Simulation summary

[DFT (r2SCAN)] CsNC (010) in Amm2, 11.5 Å film: valence band maximum below the vacuum level = 6.01 eV
[DFT (LDA)] cubic BAs in F-43m, (110) surface, 15.3 Å film: valence band maximum below the vacuum level = 5.24 eV
[RPBE] PtCuAl (010) in Ima2, 9.8 Å film: electronic DOS in a window of about ±0.2 eV centered on the Fermi energy = 0.294 states/eV per atom
[LAK] WPt in P4/mmm: electronic DOS in a window of about ±0.4 eV centered on the Fermi energy = 0.668 states/eV per atom